Computed values

LAK gives ordered Hf₀.₅Zr₀.₅O₂ (space group P4̄m2) a volume of 11.5 Å³/atom. PET-OMAD-S (machine-learned potential) gives ordered Hf₀.₅Ti₀.₅N (space group P4/mmm) (at 5 gigapascals) a volume of 10.3 Å³/atom. PET-OMat-S (machine-learned potential) predicts that HfNbTi₂Si₄ (space group Pmmm) ((100) plane strained biaxially by +0.8%) has a volume of 16.0 Å³/atom. PET-OMat-S (machine-learned potential) predicts that InCu (space group Pm3̄m) has a volume of 17.6 Å³/atom.